ZrVI6 in P-31m, No. 162 by HSE06+D3(BJ) -> calculated E_gap 1.58 eV
AlGaSSe2 in Cm, No. 8, Cm order with 71% unlike pairs by WC -> calculated E_gap 1.68 eV
Pd3PtCu4 in P4/mmm, P4/mmm order with 33% unlike pairs by HSE06 -> calculated E_gap 0.00 eV
ScGe2SbTe5 in P3m1, No. 156, at 1 GPa by r2SCAN+rVV10 -> calculated E_gap 0.34 eV
BaCaGeS4 in P21/m, No. 11, -1% uniaxial strain along [100] by evGW0@PBEsol -> calculated E_gap 4.13 eV
PtMn7 in P-6m2, No. 187 by HSE06 -> calculated E_gap 0.00 eV
Cd4HgS4Te in Cm, No. 8, -0.8% biaxial strain in the (001) plane by HSE06 -> calculated E_gap 0.97 eV
ZnAl2SnN4 in Pm, Pm order with 62% unlike pairs by GW (G0W0 from HSE06) -> calculated E_gap 2.08 eV
Sc5CoGa4 in P4/mmm, No. 123 by MS-PBEl -> calculated E_gap 0.00 eV
C49 ZrSi2, +1.5% uniaxial strain along [100] by PBEsol -> calculated E_gap 0.00 eV; vs expt.: unstrained ZrSi2 (Cmcm): band gap = 0 eV (metallic, no gap)
C6H16O14 in P-1, No. 2, -0.5% biaxial strain in the (001) plane by HSE06+D3(BJ) -> calculated E_gap 6.74 eV
YbIn2O4 in C2/m, No. 12, +4.5% shear strain between [0001] and [1-100] by PBEsol (remark: doubtful: two programs disagree under PBEsol; 4f levels left out) -> calculated E_gap 0.55 eV
In3AlP2Sb2 in Amm2, No. 38 by PBEsol+SOC -> calculated E_gap 0.00 eV
Ca2ZrPbO6 in P21/c, on the lattice of Sr2ZrPbO6 by HSE06 -> calculated E_gap 3.27 eV
Al2Ti2O7 in C2/c, No. 15, at 12 GPa by r²SCAN -> calculated E_gap 3.39 eV
Sc5CuSe6S2 in R3m, No. 160 by N12-SX -> calculated E_gap 1.89 eV
C6H12N2S4 in P-1, No. 2 by PBEsol+D3 -> calculated E_gap 0.50 eV
SbNO in Cc by DD-r2SCANH -> calculated E_gap 3.60 eV
Cu3PO4 in P-43m, No. 215 by vdW-DF2 -> calculated E_gap 0.00 eV
C27H22N2O in P-1, at 3 GPa by DD-r2SCANH -> calculated E_gap 3.17 eV
Ag4C4N4Te3S in Pm, No. 6, +3% biaxial strain in the (001) plane by HSE06 -> calculated E_gap 2.65 eV
Al2SiO5 in Pnnm by PBEsol -> calculated E_gap 4.87 eV; vs expt.: band gap = 9.2 eV (andalusite, 300 K, normal-incidence specular reflectance)
SrSnTi2O6 in R3, No. 146, on the lattice of SrSnHf2O6 by GW (G0W0 from HSE06) -> calculated E_gap 3.56 eV
Ce2Pt4ZnPb3 in P-4m2, No. 115 by LDA -> calculated E_gap 0.00 eV